DFT results

diamond cubic Si, complex formed by a sulfur substitutional and an aluminum substitutional (SSi–AlSi), net spin 0 μB at charge +1 and 1 μB at charge 0 by HSE06 hybrid DFT → offset ΔQ of the potential energy curve minima for charge states +1 and 0 2.13 amu^½ Å, largest atom displacement on changing charge state, +1/0 0.23 Å
wurtzite AlN (P6<sub>3</sub>mc), arsenic incorporated on the nitrogen sublattice (AsN), net spin 1 μB at charge +3 and 2 μB at charge +2 by r2SCAN meta-GGA (remark: the spin is unsure; one charge would lose its carrier to a band) → offset ΔQ of the potential energy curve minima for charge states +3 and +2 5.95 amu^½ Å, largest atom displacement on changing charge state, +3/+2 0.63 Å
4H-SiC (P6<sub>3</sub>mc), complex formed by magnesium incorporated on the silicon sublattice and magnesium incorporated on the silicon sublattice (MgSi–MgSi), on the hexagonal site of Si and the quasi-cubic site of Si, net spin 3 μB at charge -1 and 2 μB at charge -2, in a metastable form at charge -2 by HISS (remark: the spin is unsure; the pair isn't bound at some charges) → offset ΔQ of the potential energy curve minima for charge states -1 and -2 0.87 amu^½ Å, largest atom displacement on changing charge state, -1/-2 0.09 Å
quartz (SiO<sub>2</sub>) (P3<sub>2</sub>21), boron interstitial (B<sub>i</sub>), net spin 1 μB at charge +2 and 0 μB at charge +1, in a metastable form at charge +2 by HSE06 hybrid DFT (remark: one charge is never the lowest (negative U)) → offset ΔQ of the potential energy curve minima for charge states +2 and +1 3.78 amu^½ Å, largest atom displacement on changing charge state, +2/+1 0.33 Å